Hf₂CuZn₁₆ [R3m, #160]; DFT-r2SCAN; occupation n_5d per Hf atom: 3.9; DOS-weighted average of E − EF over occupied Hf 5d states: -2.15 eV; occupation n_3d per Cu atom: 9.8; DOS-weighted average of E − EF over occupied Cu 3d states: -3.30 eV; occupation n_3d per Zn atom: 10; DOS-weighted average of E − EF over occupied Zn 3d states: -8.00 eV
Ti4V2Al3N3 [C2/c]; DFT-r2SCAN; enthalpy of formation: -1.16 eV atom⁻¹
ZrPoO [P4/nmm, #129]; r²SCAN+rVV10 shifted to the HSE06 gap; theoretical absorption edge offset above Eg: 0.48 eV; photon energy hν at the 10 per micron onset of direct absorption: 1.63 eV; optical absorption coefficient for vertical transitions at a wavelength of 589 nm: 23 per μm; ideal solar cell efficiency for a 0.5 μm thick absorber with direct absorption only: 17.8 %
Rb₃LaSm₂S₆ [C2/m, #12]; r²SCAN+rVV10; mean atomic volume: 28.9 Å³ per atom
Pd₂Zn₂In [P4/mbm, #127]; DFT-r2SCAN; unscreened plasma energy of the conduction electrons: 6.15 eV; unscreened plasma energy (minimum over polarisation directions): 5.46 eV; lowest plasmon frequency: 13.10 eV; −ε′/ε″ (633 nm): 0.74; solar absorptance of an opaque sample: 35 %; T_vis of a 10 nm film: 32 %
Cs₂LiCuCl₆ [I4/mmm, #139]; r²SCAN+rVV10; energy above the convex hull: 24 meV per atom; cohesive energy per atom: 3.16 eV atom⁻¹; crystallographic density Dx: 3.49 g/cm³
ScNiAl4 [Cmcm]; DFT-r2SCAN; real permittivity ε′ at 633 nm: 0.40; Im(ε) at 633 nm: 28
PdSe [P4₂/mmc, #131]; DFT-r2SCAN; ρλ along the worst axis: 111 ×10⁻¹⁶ Ω m²